Relaxed structures from a DFT study of an O vacancy near the interface of amorphous ZrO2 on amorphous Al2O3

They can include metastable forms and reference structures, such as a clean host or a free molecule. Learned potentials proposed many of the starting structures, and made any amorphous part.

A reaction's end (Al52H2O157Zr40), relaxed in HSE06:
251
Lattice="11 0 0 0 11 0 0 0 23.5601" pbc="T T T"
Al 3.286 7.128 0.069
O 0.707 4.504 0.151
Zr 0.026 6.546 0.165
Zr 4.622 2.242 0.423
Zr 1.101 9.456 0.386
O 9.607 3.078 0.519
O 3.735 5.405 0.542
O 7.125 7.246 0.501
O 2.29 0.142 0.584
Zr 8.117 1.796 0.807
Zr 4.467 9.977 1.03
O 10.096 8.264 1.066
Zr 8.053 8.89 1.051
O 1.664 7.55 1.249
O 4.372 7.754 1.416
O 8.557 10.941 1.42
O 7.419 4.976 1.603
O 0.852 1.938 1.681
O 6.301 9.784 1.723
Zr 5.328 5.76 1.897
O 4.349 1.063 1.99
O 4.99 3.655 1.999
O 10.227 5.841 2.113
Zr 10.99 3.806 2.169
O 0.757 9.789 2.385
O 6.962 1.63 2.593
O 3.32 9.855 2.681
Zr 2.063 0.571 2.767
O 1.579 4.303 3.116
Zr 10.654 8.024 3.074
O 8.484 8.936 3.112
Zr 2.977 7.909 3.216
Zr 8.267 5.326 3.409
O 3.92 6.117 3.365
O 6.644 6.68 3.379
Zr 7.396 10.773 3.361
Zr 5.155 2.382 3.596
O 9.464 3.571 3.564
O 1.275 7.044 3.872
O 3.27 1.579 4.112
O 6.939 3.925 4.226
O 8.988 0.65 4.286
O 9.393 6.938 4.39
O 0.961 0.703 4.474
O 6.114 9.613 4.486
Zr 2.642 4.996 4.621
O 4.393 3.92 4.68
Zr 7.466 7.947 4.879
Zr 8.329 2.477 5.024
O 10.94 8.932 4.962
O 3.482 8.392 5.097
O 6.418 1.501 5.167
Zr 10.397 10.785 5.555
O 1.819 3.399 5.674
O 7.519 5.979 5.712
O 8.571 9.495 5.743
Zr 2.303 1.392 5.963
Zr 5.819 4.754 5.974
Zr 10.868 7.142 6.107
Zr 4.768 9.435 6.146
O 1.575 5.935 6.17
O 4.112 0.395 6.289
O 10.024 1.934 6.287
O 10.193 5.158 6.306
O 4.134 5.891 6.465
O 6.483 8.317 6.649
O 7.748 3.459 6.697
O 1.263 10.858 6.795
O 4.876 3.251 7.154
Zr 0.73 4.12 7.228
Zr 5.729 1.399 7.386
Zr 8.493 5.224 7.544
O 1.092 8.094 7.465
O 7.772 0.798 7.597
Zr 7.795 9.698 7.591
O 9.909 10.469 7.615
Zr 2.86 6.893 7.691
O 9.416 7.245 7.701
O 1.566 2.317 7.918
O 6.425 5.276 7.947
O 5.806 10.356 7.922
O 3.764 8.725 7.958
Zr 9.53 1.622 8.25
O 10.003 3.734 8.45
O 1.55 5.438 8.543
Zr 0.721 9.868 8.474
O 3.962 0.974 8.891
Zr 5.097 4.209 8.991
O 6.141 2.368 9.162
O 4.098 6.041 9.437
O 10.984 0.749 9.526
O 8.362 9.237 9.481
Zr 4.312 10.028 9.536
O 8.561 5.554 9.59
Zr 2.263 1.765 9.768
O 3.211 3.63 9.771
O 2.18 10.405 9.821
Zr 9.451 7.417 9.926
O 8.913 2.193 10.133
O 0.043 8.699 10.06
O 5.778 8.483 10.188
O 2.29 7.383 10.283
Zr 2.152 5.315 10.479
O 0.782 3.776 10.659
Zr 9.537 4.061 10.659
O 5.84 10.946 10.677
O 5.693 4.028 10.935
Zr 5.623 1.891 11.06
O 10.574 6.075 11.131
Zr 4.485 7.253 11.092
Zr 7.286 9.606 11.196
O 3.713 1.615 11.44
O 3.665 9.098 11.439
Zr 10.209 0.859 11.463
O 8.396 7.816 11.583
Zr 1.566 8.944 11.558
O 1.289 1.476 11.737
O 8.269 0.299 11.927
O 3.249 5.917 12.205
O 10.146 2.759 12.266
O 8.097 4.452 12.312
O 6.115 6.48 12.305
O 10.98 10.133 12.295
Al 0.863 3.2 12.368
Al 6.319 4.704 12.405
Al 2.746 1.248 12.902
O 6.531 2.105 12.877
Al 10.803 6.306 12.883
O 1.161 7.475 13.011
Al 7.534 7.306 13.111
O 6.955 9.076 13.149
O 0.673 4.798 13.233
H 5.14 4.059 13.409
O 2.127 10.511 13.41
Al 8.147 1.354 13.493
O 2.192 2.902 13.545
O 9.152 6.339 13.706
O 4.269 0.66 13.793
O 9.853 0.789 13.843
Al 2.799 6.612 13.814
Al 8.522 4.592 14.148
Al 0.344 10.702 14.068
O 3.569 8.223 14.151
Al 5.66 1.533 14.343
H 6.853 4.889 14.361
Al 3.602 10.046 14.426
O 8.627 2.845 14.481
O 7.054 0.459 14.665
O 4.439 5.942 14.675
Al 1.529 4.091 14.843
Al 6.881 9.689 14.815
O 6.813 7.338 14.911
O 0.852 1.208 15.115
Al 10.223 2.135 15.108
Al 5.373 4.566 15.158
O 1.995 5.828 15.242
Al 4.935 7.583 15.208
O 5.214 9.514 15.434
O 10.825 9.657 15.395
O 5.316 2.794 15.533
O 10.827 3.848 15.492
O 8.243 9.196 15.827
O 3.098 10.827 15.949
O 8.476 5.224 15.99
Al 8.222 7.333 16.092
Al 2.199 1.347 16.23
O 2.413 3.197 16.163
O 9.993 7.104 16.406
O 9.622 1.226 16.499
Al 9.328 10.43 16.549
Al 10.255 5.205 16.64
Al 0.069 8.478 16.688
O 4.319 7.393 16.864
O 5.829 4.853 16.999
Al 2.283 6.263 16.985
Al 4.36 10.338 17.185
Al 5.525 2.441 17.317
O 1.633 7.929 17.337
O 5.301 0.769 17.476
O 7.266 2.865 17.542
Al 7.604 4.673 17.473
O 0.742 5.507 17.536
O 7.348 7.164 17.664
Al 8.508 1.659 17.759
O 10.366 9.721 17.816
O 8.027 10.98 17.818
O 2.468 1.552 17.937
Al 2.538 3.393 17.962
Al 5.613 7.646 18.006
O 9.625 4.383 18.142
O 3.192 5.183 18.067
O 5.543 9.369 18.198
O 2.974 10.081 18.387
O 4.402 3.173 18.577
Al 4.902 4.984 18.598
Al 2.135 8.663 18.876
Al 6.892 10.246 18.903
O 1.176 3.545 19.147
Al 0.153 5.034 19.216
O 7.605 5.115 19.214
O 9.122 2.058 19.327
O 5.308 6.58 19.345
Al 2.672 0.51 19.443
Al 7.996 6.954 19.447
Al 10.691 10.383 19.43
O 9.72 6.863 19.677
O 7.647 8.843 19.695
O 0.85 0.637 19.753
Al 8.807 3.844 19.762
O 0.676 8.984 19.841
O 1.116 6.235 20.168
O 3.04 7.919 20.165
O 6.686 0.423 20.285
Al 0.992 2.311 20.4
O 5.333 4.434 20.444
O 2.744 1.998 20.471
Al 3.966 3.219 20.57
Al 0.003 7.547 20.604
O 9.439 10.79 20.575
Al 8.245 1.286 20.716
O 10.248 4.222 20.748
O 3.733 10.629 20.753
O 7.816 3.048 21.044
Al 2.684 6.306 21.004
Al 5.701 6.076 21.169
O 7.244 6.954 21.161
O 2.971 4.523 21.346
Al 5.252 0.284 21.442
Al 7.229 8.69 21.4
Al 3.948 8.878 21.383
O 5.046 2.228 21.599
O 5.646 9.363 21.7
Al 6.359 3.464 21.838
O 4.306 6.949 21.932
O 0.437 2.401 22.109
O 0.053 8.049 22.314
Al 9.5 10.63 22.322
O 8.443 1.018 22.491
Al 10.328 3.844 22.556
O 6.368 5.069 22.592
O 8.379 9.294 22.596
O 1.936 6.339 22.658
O 9.399 5.487 22.959
O 3.102 8.927 23.046
Al 2.474 4.542 23.113
O 0.028 10.938 23.092
O 5.061 0.351 23.221
O 2.748 2.772 23.449
Al 1.25 1.535 23.509
O 6.562 2.695 23.503
Al 7.73 5.687 23.531

A reaction's end (Al52O157Zr40), relaxed in HSE06:
249
Lattice="11 0 0 0 11 0 0 0 23.5601" pbc="T T T"
Al 3.28 7.128 0.082
O 0.704 4.504 0.154
Zr 0.02 6.548 0.167
Zr 4.619 2.236 0.434
Zr 1.101 9.459 0.396
O 9.605 3.074 0.52
O 7.127 7.261 0.473
O 2.287 0.145 0.587
O 3.73 5.405 0.553
Zr 8.115 1.791 0.809
Zr 4.469 9.976 1.041
O 10.097 8.269 1.067
Zr 8.05 8.897 1.062
O 1.66 7.552 1.253
O 4.37 7.751 1.429
O 8.56 10.942 1.422
O 7.409 4.993 1.597
O 0.853 1.944 1.683
O 6.302 9.789 1.734
Zr 5.321 5.757 1.908
O 4.345 1.057 1.997
O 4.983 3.653 2.014
O 10.222 5.845 2.113
Zr 10.991 3.811 2.176
O 0.749 9.8 2.388
O 6.955 1.628 2.592
O 3.311 9.853 2.685
Zr 2.062 0.576 2.771
O 1.577 4.311 3.127
Zr 10.648 8.036 3.079
O 8.488 8.943 3.118
Zr 2.981 7.912 3.238
Zr 8.265 5.338 3.403
O 3.923 6.115 3.382
O 6.65 6.697 3.377
Zr 7.404 10.78 3.384
Zr 5.161 2.379 3.612
O 9.463 3.584 3.564
O 1.269 7.064 3.886
O 3.276 1.576 4.119
O 6.939 3.941 4.23
O 9.004 0.679 4.263
O 9.388 6.945 4.393
O 0.964 0.714 4.474
O 6.101 9.616 4.484
Zr 2.655 4.986 4.633
O 4.4 3.905 4.716
Zr 7.464 7.957 4.885
Zr 8.327 2.492 5.029
O 10.924 8.944 4.968
O 3.486 8.409 5.111
O 6.434 1.504 5.171
Zr 10.392 10.805 5.55
O 1.82 3.398 5.682
O 7.509 5.998 5.729
O 8.543 9.552 5.724
Zr 2.309 1.397 5.971
Zr 5.825 4.755 6.007
Zr 10.887 7.154 6.104
O 1.594 5.938 6.171
Zr 4.775 9.461 6.157
O 4.123 0.424 6.316
O 10.012 1.934 6.283
O 10.209 5.174 6.313
O 4.151 5.91 6.463
O 7.741 3.483 6.701
O 6.489 8.341 6.658
O 1.266 10.864 6.791
O 4.888 3.278 7.221
Zr 0.744 4.132 7.239
Zr 5.729 1.426 7.459
Zr 8.504 5.247 7.542
O 1.108 8.101 7.463
O 7.769 0.823 7.645
Zr 7.8 9.72 7.595
O 9.913 10.476 7.61
Zr 2.878 6.905 7.688
O 9.421 7.278 7.686
O 1.57 2.32 7.929
O 5.811 10.372 7.938
O 6.437 5.291 7.984
O 3.772 8.74 7.963
Zr 9.553 1.622 8.259
O 10.019 3.737 8.44
O 1.565 5.453 8.548
Zr 0.733 9.881 8.476
O 3.998 1.009 8.915
Zr 5.126 4.234 9.062
O 6.17 2.422 9.245
O 4.106 6.063 9.448
O 10.994 0.742 9.535
O 8.365 9.256 9.487
Zr 4.316 10.049 9.55
O 8.596 5.576 9.576
Zr 2.263 1.784 9.789
O 3.232 3.641 9.776
O 2.195 10.429 9.81
Zr 9.466 7.436 9.925
O 8.949 2.191 10.132
O 0.057 8.708 10.056
O 5.775 8.512 10.188
O 2.296 7.398 10.307
Zr 2.16 5.328 10.487
Zr 9.588 4.068 10.641
O 0.828 3.75 10.655
O 5.829 10.959 10.706
Zr 5.607 1.9 11.124
O 5.593 4.048 11.102
O 10.61 6.07 11.118
Zr 4.481 7.282 11.101
Zr 7.286 9.622 11.198
Zr 10.193 0.875 11.473
O 3.698 1.601 11.467
O 3.663 9.122 11.452
O 8.437 7.851 11.59
Zr 1.558 8.947 11.578
O 1.285 1.46 11.752
O 8.226 0.346 11.93
O 8.188 4.457 12.193
O 3.263 5.906 12.199
O 6.156 6.55 12.238
O 10.174 2.763 12.265
O 10.952 10.127 12.295
Al 0.884 3.196 12.375
Al 6.457 4.8 12.403
Al 2.73 1.227 12.925
O 6.46 2.133 12.946
Al 10.79 6.283 12.883
O 1.148 7.463 13.017
Al 7.562 7.335 13.113
O 0.706 4.798 13.23
O 6.975 9.089 13.164
O 2.11 10.472 13.393
Al 8.107 1.364 13.506
O 2.209 2.893 13.552
O 9.121 6.327 13.691
O 9.824 0.784 13.838
Al 2.786 6.574 13.804
O 4.23 0.654 13.853
Al 8.356 4.586 14.124
O 3.562 8.18 14.137
Al 0.316 10.689 14.061
Al 5.621 1.525 14.429
Al 3.571 10.006 14.425
O 8.619 2.854 14.458
O 4.478 5.878 14.614
O 7.041 0.465 14.688
Al 6.863 9.705 14.824
Al 1.546 4.063 14.855
O 6.802 7.293 14.906
O 0.842 1.19 15.092
Al 10.21 2.136 15.09
Al 5.624 4.677 15.149
Al 4.932 7.544 15.18
O 2.015 5.801 15.252
O 5.193 9.491 15.41
O 10.797 9.645 15.392
O 5.305 2.912 15.468
O 10.84 3.827 15.494
O 8.22 9.182 15.828
O 8.421 5.213 15.962
O 3.01 10.731 15.951
Al 8.21 7.319 16.09
Al 2.181 1.3 16.233
O 2.395 3.151 16.175
O 9.982 7.083 16.382
O 9.602 1.219 16.484
Al 9.319 10.419 16.537
Al 10.238 5.179 16.604
Al 0.057 8.461 16.682
O 4.354 7.378 16.846
O 5.874 4.88 17.026
Al 2.251 6.235 16.992
Al 4.351 10.328 17.14
O 5.231 0.821 17.192
Al 5.494 2.494 17.24
O 1.628 7.913 17.334
O 7.244 2.849 17.529
Al 7.641 4.649 17.505
O 0.706 5.497 17.533
Al 8.487 1.649 17.747
O 7.367 7.178 17.68
O 10.354 9.708 17.811
O 8.016 10.968 17.819
O 2.452 1.516 17.942
Al 2.532 3.36 17.963
Al 5.63 7.662 17.998
O 9.57 4.365 18.101
O 3.179 5.174 18.071
O 5.571 9.404 18.177
O 3.004 10.063 18.399
O 4.397 3.166 18.552
Al 4.897 4.995 18.589
Al 2.141 8.653 18.87
Al 6.942 10.2 18.935
O 1.152 3.536 19.133
Al 0.136 5.039 19.215
O 7.606 5.106 19.244
O 9.102 2.05 19.319
O 5.313 6.594 19.342
Al 10.686 10.372 19.425
Al 2.665 0.492 19.452
Al 8.006 6.932 19.459
O 9.737 6.822 19.666
O 7.673 8.812 19.728
O 0.844 0.623 19.767
Al 8.797 3.826 19.772
O 0.673 8.971 19.828
O 1.123 6.222 20.167
O 3.034 7.914 20.171
O 6.678 0.412 20.271
Al 0.986 2.307 20.396
O 5.322 4.434 20.428
O 2.74 1.999 20.457
Al 3.963 3.217 20.566
Al 0.009 7.534 20.6
O 9.43 10.783 20.568
Al 8.237 1.277 20.714
O 10.241 4.212 20.739
O 3.725 10.625 20.768
Al 2.685 6.299 21.01
O 7.809 3.035 21.05
Al 5.696 6.069 21.163
O 7.252 6.93 21.177
Al 5.249 0.276 21.445
O 2.97 4.517 21.353
Al 7.23 8.66 21.434
Al 3.946 8.87 21.39
O 5.043 2.221 21.591
O 5.648 9.354 21.692
Al 6.353 3.454 21.842
O 4.306 6.944 21.934
O 0.437 2.402 22.108
O 0.042 8.039 22.306
Al 9.5 10.627 22.319
O 8.438 1.01 22.488
Al 10.325 3.842 22.559
O 6.354 5.059 22.589
O 8.382 9.294 22.605
O 1.935 6.338 22.663
O 9.394 5.482 22.956
Al 2.472 4.54 23.119
O 3.105 8.924 23.054
O 0.029 10.935 23.087
O 5.061 0.346 23.224
Al 1.248 1.536 23.511
O 6.555 2.689 23.507
O 2.749 2.77 23.453
Al 7.72 5.694 23.516
